DFT results

Task: estimate the DFT-PBEsol result for ZrTiVSi3 [Amm2] (+0.75% shear strain between [001] and [010]).
Answer: average DOS within approximately ±0.2 eV of the Fermi level 0.473 states/eV per atom, elastic strain energy 0.307 meV atom⁻¹ and stress in shear 0.867 GPa

Task: estimate the DFT (r2SCAN) result for IrNiSi [F-43m].
Answer: average DOS within approximately ±0.2 eV of the Fermi level 0.838 states/eV per atom and average v_F 3.525 10⁵ m/s

Q: What does DFT-PBEsol give for a two-dimensional (2D) nanosheet of BiSbSeTe₂ (remark: doubtful)?
A: The ionization energy is 5.13 eV.

Task: estimate the DFT-PBE result for W₃Ta₂C₂N₃ [P3m1] (+1% biaxial strain in the (0001) plane).
Answer: mean atomic volume 10.7 Å³ per atom

Q: What does DFT-PBE give for RhAuPb4 [I422] (-0.8% uniaxial strain along [110])?
A: The theoretical bandgap energy is 0.00 eV.

Q: What does PBE+D3(BJ) give for alpha-lead(II) oxide [P4/nmm] (-1% biaxial strain in the (001) plane) (remark: without LO-TO splitting)?
A: The highest phonon wavenumber at q = 0 (without LO–TO splitting) is 411 cm-1.

Q: What does LDA (VWN) give for Sr₂N (strontium subnitride) [R3̄m] (on the lattice of Ba2N)?
A: The average DOS within approximately ±0.2 eV of the Fermi level is 0.336 states/eV per atom and the average v_F is 4.805 10⁵ m/s.

Task: estimate the PBE+D3(BJ) result for PtHfS₂Se₂ [P2/m] (remark: doubtful).
Answer: CBM effective mass 0.46 m_e

Task: estimate the DFT-PBEsol result for V₃Sb₂Se₃ [P6̄2m] (-1.2% uniaxial strain along [0001]).
Answer: average DOS within approximately ±0.2 eV of the Fermi level 0.751 states/eV per atom, spin polarisation near the Fermi level 50.81 %, largest atomic spin magnetic moment 1.243 μ_B, elastic strain energy 0.517 meV atom⁻¹ and σ (uniaxial, tension positive) -0.859 GPa

Task: estimate the DFT-PBEsol result for MnFe₂ intermetallic [Fmmm] (-1.5% biaxial strain in the (001) plane).
Answer: average DOS within approximately ±0.2 eV of the Fermi level 1.164 states/eV per atom, average v_F 3.179 10⁵ m/s, spin polarisation near the Fermi level 37.57 %, largest atomic spin magnetic moment 2.001 μ_B, elastic strain energy 7.461 meV atom⁻¹ and avg. in-plane stress (+ = tension) -7.860 GPa

Task: estimate the r2SCAN+D3(BJ) result for 15R-ZnS [R3m].
Answer: energy relative to the P63mc (form 1) phase -0.29 meV atom⁻¹

Task: estimate the MACE-MPA-0 (machine-learned potential) result for beta-ferrous sulfate (+3% uniaxial strain along [001], other dimensions held).
Answer: elastic strain energy 3.141 meV atom⁻¹ and σ (uniaxial, tension positive) 2.587 GPa